Computed values

PBEsol on HSE06 geometries run on beta-silicon nitride, Ta_{i} defect, charge +1, spin 1, about S6 symmetry, nucleus: N with 3 Si at 1.76 to 1.77 Å and 1 Ta at 2.41 Å, 2.41 Å from the atom with the most spin, mean of 6 alike finished: ¹⁴N isotropic hyperfine coupling constant = -0.35 MHz, dipolar hyperfine coupling T of ¹⁴N (A∥ = A_iso + 2T) = -0.15 MHz, e²Qq/h (¹⁴N) = -1.13 MHz, net spin within the atom's Voronoi cell = 0.029 electrons